First-principles data

We ran HSE on tantalum tetratelluride (TaTe4) (P4/mcc) (geometry optimized at the r²SCAN level) (remark: without dispersion, so weakly bound layers or chains may lie too far apart) and found that its Fermi velocity averaged over the Fermi surface is 5.93 ×10⁵ m/s.
When the gas-phase addition pathway from WOF4 + H2 to WH(OH)F4 is calculated with transition-state theory with Eckart tunneling on PBE0-D3(BJ)//ωB97X-D3(BJ) (remark: not checked against measurements; may be far slower at low pressure), the log10 k at 100 °C (high-pressure limit, k in cm³ molecule⁻¹ s⁻¹) is -36.7, the log10 k at 200 °C (high-pressure limit, k in cm³ molecule⁻¹ s⁻¹) is -31.6, the log10 k at 300 °C (high-pressure limit, k in cm³ molecule⁻¹ s⁻¹) is -28.2 and the log10 k at 400 °C (high-pressure limit, k in cm³ molecule⁻¹ s⁻¹) is -25.7.
When the gas-phase ion-pair formation e⁻ + AlEtCl → AlCl⁻ + C2H5⁺ + e⁻ is calculated with ωB97M-V//ωB97X-D3(BJ) (remark: not checked against measurements), the Eth (thermochemical, 0 K) is 9.08 eV.
When the reaction Si-O + H2O → Si-OH + H-O of one molecule with one Si-O bond in SiO2 glass (at one typical 1.63 Å bond of the attacked SiO4 unit, leaving O shared by 2 Si with a bond angle of 142°, molecule adjacent prior to reaction) is calculated with r²SCAN+rVV10 (remark: a learned potential made the glass), the partial charge of the attacked silicon from Bader analysis is 3.28 e, the QTAIM charge of the leaving O atom is -1.63 e, the net Bader charge on the reacting molecule's O is -1.23 e and the Bader charge q(H) of the transferred atom is 0.62 e.
We ran DD-r²SCAN on the silver–hydrogen complex (Ag_{Si}–H_{i}) in diamond cubic elemental silicon (M_tot = 1 μ_B at q = -1, M_tot = 0 μ_B at q = -2) (remark: this level is far from its measurements; such barriers missed their lab check, and real ones can be far lower) and found that its electron capture barrier Eb (classical, CCD, initial charge state q = -1) is 0.02 eV, its Marcus barrier for electron capture in charge state -1 is 0.02 eV and its Marcus activation energy for hole capture by the defect in charge state -2 is 2.47 eV.
When an O atom (bonded to 1 In, 1 Ga and 1 Zn; 2.71 Å from the defect) at an O vacancy holding one H (charge -1; as H on metal; the missing O was bonded to 2 Ga and 1 Zn; nearest metals Ga at 1.6 Å, Zn at 1.6 Å, Ga at 1.9 Å, Zn at 3.6 Å and Ga at 3.8 Å) in amorphous InGaZnO4 is calculated with r²SCAN (remark: not checked against measurements; a learned potential made the glass; metals trap two of the electrons, and in HSE06 such forms are almost never as stable as charge +1; includes a lasting rearrangement of the glass; without the cell's charged background, about 0.2 eV higher per unit of positive charge; with the core hole its sign may differ), the initial-state O 1s core-level binding energy shift relative to the O average in the defect-free film is -0.32 eV and the O 1s BE shift (initial state only, same atom, defective minus pristine) is -0.14 eV.
When randomly distributed N interstitials in nickel disilicide (NiSi2) (Fm-3m) (defect-to-lattice-site ratio 12.1:100) is calculated with LDA on PBEsol geometries (remark: not fully relaxed), the g(EF), electronic density of states per atom at the Fermi level is 0.25 states/(eV atom).
When the gas-phase oxidative addition WCp2 + SiH2Cl2 → WH(SiHCl2)Cp2 is calculated with PW6B95-D3(BJ)//ωB97X-D3(BJ) (remark: the same calculation in ωB97M-V missed its lab check on transition metals' reaction enthalpies; strong spin-orbit coupling is left out), the enthalpy of reaction at 298 K is -240.0 kJ/mol.
When an O atom (bonded to 1 Ga and 3 Zn; 2.84 Å from the defect) at an O vacancy (charge +2; the missing O was bonded to 1 Ga and 3 Zn; nearest metals Zn at 2.1 Å, Zn at 2.2 Å, Zn at 2.3 Å, Ga at 2.4 Å and Zn at 3.5 Å) in Ga-Zn-O in the amorphous phase (Ga:Zn at. ratio 1:5) is calculated with LAK on r²SCAN geometries (remark: such values missed their lab check; a learned potential made the glass; includes a lasting rearrangement of the glass), the NQCC C_Q for ¹⁷O is -4.23 MHz.
When the gas-phase dissociation C5Me5H⁺ → C10H15⁺ (SMILES [CH2]C1=C(C)C(C)C(C)=C1C) + H (parent molecule: pentamethylcyclopentadiene) is calculated with ωB97M-V//ωB97X-D3(BJ) (remark: not checked against measurements), the 0 K dissociation energy is 3.26 eV.
When the reaction WF6 → WF5* + F* (opening one of the surface's Si-N bonds) on amorphous Si3N4 with 4.3 NH2 and 4.3 NH per nm² (1.16 nm² cell, gas at 10 Pa) is calculated with transition-state theory on rev-vdW-DF2//r²SCAN+rVV10 (remark: this method missed its lab check on sticking probabilities; a higher saddle may lie on the way; an unconfirmed saddle; its edge-sharing tetrahedra may be unusually reactive; one patch of a glass that a learned potential made; the adsorbed molecule has a nearly broken bond; the product can fall back, so it assumes a further step that takes 1 s; the slab has a lower form; with estimated vibrations), the log10 of the net rate per site in s⁻¹ at 150 °C, ignoring competing reactions is 3.3, the log10 of the net rate per site in s⁻¹ at 250 °C, ignoring competing reactions is 0.8, the log10 of the net rate per site in s⁻¹ at 350 °C, ignoring competing reactions is -1.3 and the log10 of the net rate per site in s⁻¹ at 450 °C, ignoring competing reactions is -2.8.
When an F atom (in C4F5; bonded to C; F-C 1.36 Å; one of 4 alike) of reacted octafluorocyclobutane (split into F (on Ti), C4F5 (on Ti) and 2 × F (on Si and Ti)) on bare (001) surface of C54-TiSi2 (coverage = 0.64/nm2) is calculated with r²SCAN on r²SCAN+rVV10 geometries (remark: the thin slab distorts; the surface is metastable, as it has a lower form; other products may be lower), the ground-state QTAIM charge of F is -0.68 e, the Bader charge of F with the core hole (hole charge included) is 0.04 e, the number of electrons gained by the adsorbate on core-hole formation from Bader analysis, which overestimates the charge transfer is 0.37 and the difference between the highest and lowest initial-state F 1s shifts of like atoms is 0.15 eV.